Computed values

Crystal & Space group & Functional & Result \\
\hline
ThSnOS2 & Cmcm & r2SCAN+rVV10 & mass per unit volume 7.10 g cm⁻³; atomisation energy per atom 5.98 eV atom⁻¹ \\
ZrFe3CoP2 & Amm2 & DFT-r2SCAN & mass per unit volume 7.15 g cm⁻³; atomisation energy per atom 5.11 eV atom⁻¹; N(E_F) 0.46 per eV per atom \\
BaMo2O4 & P2_1/m & r2SCAN+U & mass per unit volume 5.99 g cm⁻³ \\
Sr4As2O & I4/mmm & DFT-r2SCAN & mass per unit volume 4.46 g cm⁻³; E_hull (compound itself excluded from the hull) -41 meV per atom; atomisation energy per atom 4.10 eV atom⁻¹ \\